Computed values

HSE06 run on Li3AgGa2Al3 in P-62m finished: volume per atom = 16.2 Å³ per atom
r²SCAN+rVV10 run on Rb3CrF6 in Fm-3m finished: volume per atom = 18.0 Å³ per atom